Simulation summary

Crystal	Method	Remark	Electronic reaction energy [eV]	Reaction free energy with each gas at 1 bar (200 °C) [eV]	Reaction free energy with each gas at 1 bar (300 °C) [eV]	Reaction free energy with each gas at 1 bar (400 °C) [eV]
reaction 2/3 Al(CH3)3(g) + MoI4(g) → Mo(s) + 2/3 AlI3(g) + 2 CH3I(g)	RPBE//rev-vdW-DF2	this method missed its lab check, putting depositions too far uphill	-0.59	-0.98	-1.06	-1.14